DFT results

wurtzite GaN (P63mc), Mn on Ga's site next to interstitial H, charge 0, spin 5/2, about C3v symmetry, nucleus: Ga with 4 N at 1.94 to 1.99 Å, 4.46 Å from the atom with the most spin; HSE06 (remark: the isotropic part lacks core polarization); A_iso(⁶⁹Ga): 16.5 MHz; b(⁶⁹Ga) (axial hf term, A∥ = a + 2b): 1.23 MHz
β-Ga2O3 (C2/m), Fe on Ga's site next to Ge on Ga's site, charge +1, spin 5/2, on the Ga site with 4 O at a mean 1.84 Å and the Ga site with 6 O at a mean 2.00 Å, about C1 symmetry, nucleus: Ga with 4 O at 1.83 to 1.86 Å, 3.28 Å from the atom with the most spin; DD-PBE0 on HSE06 geometries (remark: the isotropic part lacks core polarization); A_iso(⁶⁹Ga): 5.03 MHz; b(⁶⁹Ga) (axial hf term, A∥ = a + 2b): 0.80 MHz